Computed values

PbCd5Te5S in #146
functional: SOGGA
E_form: -0.29 eV/atom

Mg5Pd intermetallic in #189
functional: HSE06
E_form: -0.27 eV/atom